With HSE06 on r2SCAN geometries, we obtain for an In atom (neighbours O at 2.05, 2.10, 2.12, 2.13 and 2.21 Å; nearest metal Ga at 3.04 Å; 4.11 Å from the defect) at an O vacancy (charge +1; the missing O was bonded to 1 In and 2 Ga; nearest metals Ga at 1.8 Å, In at 2.0 Å, Ga at 2.2 Å, Zn at 3.0 Å and In at 3.2 Å) in amorphous 2:3:1 indium-gallium-zinc oxide (remark: a learned potential made the glass; this form is never the stable one in HSE06) a site-projected s spin magnetisation (PAW sphere) of 0.002 electrons, a p-electron spin moment of the atom within its PAW sphere of 0.002 electrons and a net spin of d character in the atom's projector augmented-wave sphere of 0.001 electrons.
With HSE06-D3(BJ) on r2SCAN+rVV10 geometries, we obtain for a bilayer of PtSSe (S-Pt-Se from the bottom) on HfS2 in AbC CbA stacking (sites lettered from the bottom, anions in capitals, strained to a common lattice) (remark: not checked against measurements; sensitive to the layer spacing, which this method didn't relax) a total energy relative to the AbC AcB stacking of 126.23 meV per unit cell.
Calculations on a substitutional iodine impurity at the tellurium site in CdTe (dopant-favourable growth limit, (Δμ_I, Δμ_Te) = (-1.06, -1.03) eV with respect to the elements) with r2SCAN+rVV10 with HSE06 band edges + a hydrogenic model with r2SCAN's band mass (remark: not checked against measurements) yield a formation energy at the VBM for charge state 0 of 0.80 eV.
With RPBE//rev-vdW-DF2, we obtain for the reaction Ni(iPr-dad)2* + O* → Ni(iPr-dad)* + CH3CH(CH3)NCH(O)CHNCH(CH3)CH3* on Ni(111) (iPr-dad: 1,4-diisopropyl-1,4-diazabutadiene) (remark: this method puts whole depositions too far uphill) a reaction energy relative to isolated adsorbed species, without coadsorbate interactions of -0.13 eV.
With HSE06 on r2SCAN+rVV10 geometries, we obtain for polar orthorhombic (Pca21) Hf0.5Zr0.5O2 ((011) film at -3% biaxial strain, one quasi-random Hf16Zr16O64 cell, lowest unconstrained path found for polarization reversal in 32 formula units) a computed band gap (at the transition state) of 5.41 eV.
Calculations on a Ge dangling bond (backed by two Si and one Ge) with added NH2 near the interface of SiO2 on relaxed Si0.25Ge0.75(001) (z = 1.4 Å into Si0.25Ge0.75, with z = 0 at interface 1) with HSE06 (remark: one site in one model; the site was built around H, so may be tight; a lower structure may be missing; the passivant also bonds to other atoms; its depth differs with its charge; not checked against measurements) yield a NH2-radical binding energy (bound if >0), q = 0 before and after binding of 2.70 eV, a binding energy of NH2 (positive for bound) referenced to the free NH2 radical, E_F at the valence-band maximum of Si0.25Ge0.75 of 2.70 eV, an energy to remove the bound NH2 as a free radical, with E_F at mid-gap of Si0.25Ge0.75 of 2.70 eV and a binding energy of NH2 (positive for bound) referenced to the free NH2 radical, E_F at the conduction-band minimum of Si0.25Ge0.75 of 2.38 eV.
Calculations on dissolved Y in ZrC (Fm-3m) (rich limits set by the pure elements or spontaneous vacancies, ignoring other compounds) with optB86b-vdW on r2SCAN geometries (remark: the same calculation in r2SCAN missed its lab check; this route is in doubt) yield a Zr-rich equilibrium activation enthalpy of diffusion via V_Zr, with its most stable site as the zero of energy of 11.85 eV and a C-rich equilibrium activation enthalpy of diffusion via V_Zr, with its most stable site as the zero of energy of 10.67 eV.
Calculations on an In atom (bonded to 5 O; 2.84 Å from the defect) at interstitial H (charge +1; as a hydroxyl; nearest metals Zn at 2.4 Å, Zn at 2.4 Å, Zn at 2.7 Å, In at 2.8 Å and Ga at 2.9 Å) in underdense amorphous InGaZnO4 of density 5.24 g/cm³ with LAK on r2SCAN geometries (remark: such values missed their lab check, which had only other elements; a learned potential made the glass; includes a lasting rearrangement of the glass) yield a ¹¹⁵In nuclear quadrupole coupling constant (C_Q) of 139 MHz.
Calculations on Si3H8(ads) → SiH3SiH2(ads) + SiH3(ads) on Si-terminated MoSi2(112) (tetragonal phase) precovered with 4.0×10¹⁴ N(CH3)2 per cm² (in-plane cell area 1.24 nm²) with optB88-vdW//rev-vdW-DF2 (remark: not checked against measurements; an adsorbed state may be short-lived) yield a reaction energy relative to isolated adsorbed species, without coadsorbate interactions of -0.31 eV.
With optB88-vdW//rev-vdW-DF2, we obtain for the reaction AlH(N(CH3)2)* → Al(N(CH3)2)* + H* on Al/Cu-terminated η2-CuAl(001) (axes b < c < a) (remark: this method puts whole depositions too far uphill) a reaction energy relative to isolated adsorbed species, without coadsorbate interactions of 0.24 eV.
Calculations on a Zn atom (bonded to 5 O; to 4 O without the defect; 2.52 Å from the defect) at interstitial H (charge -1; as a hydroxyl; nearest metals Zn at 2.4 Å, Zn at 2.5 Å, In at 2.9 Å, Zn at 3.0 Å and In at 3.1 Å) in amorphous InZnO_x (In/Zn = 1/2) with LAK on r2SCAN geometries (remark: such values missed their lab check; a learned potential made the glass; it may ionize in a larger cell; metals trap two of the electrons, and in HSE06 such forms are almost never as stable as charge +1; includes a lasting rearrangement of the glass) yield a ⁶⁷Zn quadrupole coupling constant (C_Q) of 20.7 MHz.
With r²SCAN, we obtain for a Zn atom (bonded to 5 O; 3.13 Å from the defect) at an O vacancy holding two H (charge +2; as one H on metal and a hydroxyl; the missing O was bonded to 4 In; nearest metals In at 2.1 Å, In at 2.3 Å, In at 2.5 Å, In at 2.6 Å and Ga at 3.3 Å) in amorphous 4:1:1 indium-gallium-zinc oxide (remark: such values missed their lab check; a learned potential made the glass) a ⁶⁷Zn quadrupole coupling constant (C_Q) of -17.5 MHz and a quadrupolar asymmetry of 0.31.
With B3LYP-D4/C-PCM, we obtain for the aqueous cleavage of the Si-H bond of Si(SiH3)2F-H (a cluster model of silicon) by OH⁻ with N(CH3)4⁺ (3 further explicit waters, etchant at 1 mol/L, its parts already together, associative path) (remark: this method missed its lab check) a ΔG(lower → upper point) at T = 25 °C using the barrier-determining pair from ωB97M-V of 44.8 kJ/mol.
Calculations on one HF molecule in borosilicate glass with an atomic ratio B:Si = 4:15 (modeled as Si30B8O72) (at one cell's bottleneck, in a ring of 8 Si, 2 B and 10 O atoms, centred 2.1 Å from the nearest atom of the undisturbed glass, closest contact H to O 1.46 Å) with transition-state theory on r2SCAN+rVV10 (remark: not checked against measurements; the glass is a bond-switching model; may hold only below about 10^3 Pa; uncertain by an order of magnitude or more; a real film may be far more permeable) yield a log10(P in mol/m/s/Pa) for the given cell, dilute-gas regime, 25 °C of -18.4.
With HSE06 ΔSCF on r2SCAN+rVV10 geometries, we obtain for a Si atom (bonded to 4 Cl) of intact adsorbed SiCl4 on bare β-Si3N4(10-10) (coverage 0.76 per nm²) (remark: not checked against measurements; at best metastable, as a reacted form is lower; less sure, as electrons probably drifted into a level that the hole pulls down) a Si 2p3/2 binding energy shift relative to Si bonded to 4 Cl in gas-phase SiCl4 of 0.06 eV.
Calculations on F on C's site in 3C-SiC (F-43m) (charge +1, F relaxed off the site) with r2SCAN + T-matrix (remark: not checked against measurements; the defect's scattering is probably a little low; a charged defect's resonance can depend on the cell's size; its structure depends on the supercell's size) yield a lowest resonant phonon-scattering frequency, sharp or broad, from the scattering phase shifts of 5.4 THz.
With PBEsol + Landauer transport, we obtain for NiAl (CsCl prototype) with Al replaced by Si at the Σ5 [001](210) STGB (solute coverage 2.73 atoms/nm²) (remark: the same calculation in r2SCAN missed its lab check on pure metals' clean boundaries; may not be converged) a solute-induced increase in specific grain boundary resistance of 0.055 fΩ m², an area-specific resistance of 0.838 fΩ m², a mean reflection coefficient for electrons of 46.2 % and a Landauer conductance per unit cross-sectional area of 0.5510 ×10¹⁵ S/m².
With rev-vdW-DF2, we obtain for adsorbed CoH(PF3)4 on Co/Si-terminated CoSi2(110) (remark: this method missed its lab check) a ΔE_ads (negative for stable adsorption) of -0.54 eV and a formation energy w.r.t. Co(s) + HF(g) + PH3(g) + H2(g) of -8.24 eV.
Calculations on hydrogen at an interstitial site paired with a substitutional zirconium impurity at the aluminum site in AlN (charge -1, spin 1/2, about Cs symmetry, nucleus: Zr with 1 H at 1.85 Å and 5 N at 2.09 to 2.81 Å, part of the defect and with the most spin) with HSE06 (remark: hardly checked against measurements for such a metal; much of the isotropic part may be the PAW potential's error; the isotropic part is numerically unsure by about 3 MHz; the orbital term is left out, and may be large; the isotropic part lacks core polarization) yield an isotropic ⁹¹Zr HFCC of 68.6 MHz.
Calculations on subsurface interstitial O under the Ru(0001) surface (the most weakly bound atom of an adsorbed layer of 10.5 O atoms/nm² (6 per cell), with the others left on the surface, most stable site up to 2.15 Å deep) with rev-vdW-DF2 (remark: this method missed its lab check on pure metals) yield an energy with respect to surface-adsorbed O of 2.48 eV.
Calculations on a substitutional osmium impurity at the zirconium site in monoclinic ZrO2 (q = -1, S = 1/2, approximately C1 symmetry) with HSE06 yield a total spin population on the O atoms of 0.17 electrons, a total spin population on the Os atoms of 0.82 electrons and a total spin population on the Zr atoms of 0.01 electrons.
With ωB97M-V//ωB97X-D3(BJ), we obtain for dissociative ionization of gaseous Sc(CHMe2)Cl2 by electron impact, giving neutral ScCl2, the 2-propyl cation and 2 outgoing electrons (remark: not checked against measurements; unsure, as CCSD(T) disagrees) a 0 K thermochemical limit for the reaction of 9.89 eV.
With r²SCAN, we obtain for cleavage along the (211) plane of SrF2 (#225) (CaF2-type, interlayer spacing of 1.18 Å at the cleavage plane, mixed Sr–F termination on both faces) (remark: not checked against measurements) an unrelaxed cleavage energy (total for both faces) of 2.42 J/m2, a maximum traction under rigid separation of 12.0 GPa, a displacement jump at peak traction of 0.68 Å and a rigid separation energy per cut bond of 0.39 eV.
With B3LYP-D4/C-PCM, we obtain for the first transition state in the aqueous cleavage of the Si-H bond of Si(SiH3)3-H (a cluster model of silicon) by HF2⁻ (6 further explicit waters, etchant at 1 mol/L, associative path; at this point: Si-F forms) a distance between the central Si and the leaving H of 1.488 Å, a magnitude of the imaginary frequency ν‡ of 84 1/cm, a Si-F distance (forming bond) of 2.115 Å and an angle between the incoming and leaving groups at the reaction center of 82 deg.